Calculated properties

crystal & symmetry & case & experiment & method & result \\
\hline
BGaP$_{2}$ & P$\bar{4}$m2 & - & - & PBEsol & ρ 3.824 g/cm^3; mean nearest-neighbour (NN) spacing 2.103 Å; unit-cell parameter a 3.472 Å; lattice constant c 5.132 Å; mean B-site bond distance (CN = 4) 2.041 Å \\
rock-salt ScP & Fm-3m & - & density 3.28 g/cm³ (X-ray), a = 5.313 Å (NaCl type, powder) & PBEsol & ρ 3.478 g/cm^3; mean nearest-neighbour (NN) spacing 2.627 Å; unit-cell parameter a 5.254 Å; mean P-site bond distance (CN = 6) 2.627 Å \\
spinel magnesium orthogermanate & - & (001)-plane biaxial strain: +2.25% & unstrained Mg2GeO4 (spinel, Fd-3m): density 4.389 g/cm³ (single crystal, 298 K) & PBEsol & ρ 4.254 g/cm^3; mean nearest-neighbour (NN) spacing 1.871 Å; smallest first-neighbour distance of magnesium 2.048 Å; longest Mg bond length in the first coordination shell 2.105 Å; lattice strain Δd/d$_{0}$ of the (001) planes -1.841 % \\
MgCdHgS3 & P3m1 & - & - & PBEsol & ρ 4.947 g/cm^3; mean nearest-neighbour (NN) spacing 2.491 Å; unit-cell parameter a 4.104 Å; lattice constant c 9.975 Å; mean Hg-site bond distance (CN = 4) 2.540 Å \\